First-principles data

[r2SCAN+rVV10] Ta2W2O11 in No. 166: VB1–VB2 splitting = 0.01 eV
[r2SCAN] KHC3O2 in No. 14: VB1–VB2 splitting = 0.00 eV
[r2SCAN] Ba3(Te2O5)(TeO3)Br2 in No. 62: VB1–VB2 splitting = 0.00 eV
[r2SCAN+rVV10] C8H8FNO2 in No. 14: VB1–VB2 splitting = 0.00 eV
[r2SCAN+rVV10] Cs2PbZn2Te4 in C2/m: VB1–VB2 splitting = 0.47 eV
[r2SCAN+rVV10] RbCd2ScBr8 in C2/m: VB1–VB2 splitting = 0.00 eV
[r2SCAN+rVV10] CsPrCdTe3 in No. 63: VB1–VB2 splitting = 0.05 eV
[r2SCAN] K5BrO6 in No. 12: VB1–VB2 splitting = 0.00 eV
[r2SCAN] Na3ScAs2Se6 in C2/m: VB1–VB2 splitting = 0.42 eV
[r2SCAN] Y2Hf2O5Se2 in No. 139: VB1–VB2 splitting = 0.00 eV
[r2SCAN] K2Li2ZrO4 in No. 12: VB1–VB2 splitting = 0.01 eV
[r2SCAN] Na2Ba(SeO3)2 in No. 2: VB1–VB2 splitting = 0.05 eV